{"compound": "MnCu12Ga3", "space_group": "P4/mmm", "method": "DFT-r2SCAN", "bulk modulus [GPa]": 145}
{"compound": "YHf3N4", "space_group": "Pm-3m", "method": "r2SCAN+rVV10", "volume [Å³ per atom]": 12.1}